Simulation summary

* HgZn<sub>2</sub>Te<sub>3</sub> (Cc), (010)-oriented surface: r2SCAN+rVV10 ionization potential (IP) 5.30 eV